Computed values

Calculations on Y3Mn13C2 (P6/mmm) with GGA-PBE yield a formation energy of 0.0 eV/atom.